| crystal | symmetry | system | theory | remark | result |
|---|---|---|---|---|---|
| GaAs | - | Ni_Ga center, lowest-energy structure taken separately for each charge | r²SCAN | - | principal value of the isotropic elastic dipole tensor, P, for q = 0 (positive = expansive) -3.2 eV |
| zinc-blende GaP | F-43m | Se on P's site, in its lowest form at each charge | DD-r²SCAN | not checked against measurements | isotropic elastic dipole in charge state +1 with the Fermi level at the VBM (positive for lattice expansion) 4.2 eV |
| Nb | - | Y_Nb center | RPBE | the same calculation in PBEsol missed its lab check | principal value of the isotropic elastic dipole tensor, P (positive = expansive) 10.4 eV |